- a free-standing (100) film of 6 cation layers cut from rutile (P42/mnm) TiO2, 2×2 cell, with 1 × (O replaced by 2 F) on each face per 54 Å² cell: r²SCAN+rVV10 (remark: not checked against measurements; these methods wrongly put other TiO2 phases below rutile) energy relative to the bulk rutile (P42/mnm) phase and free HF and H2O at 0 K 188.0 meV per cation